DFT results

Within r2SCAN+D3(BJ)-ATM, C2Cl16Si6 (space group P-1) (at 4.5 GPa) is found to have a volume per atom of 20.4 Å³ per atom.